Simulation summary

Calculations on Rh4Ag5 (I4/mmm) with PET-OMAD-S (machine-learned potential) yield a C44 of 60.55 GPa, a highest Gamma-point phonon wavenumber of the calculated cell of 193.6 1/cm, a Poisson's ratio (Hill) of 0.364, a polycrystalline longitudinal sound velocity of 4.373 km s⁻¹, a polycrystalline shear wave velocity of 2.021 km s⁻¹ and a θD from the mean sound velocity of 273.9 K.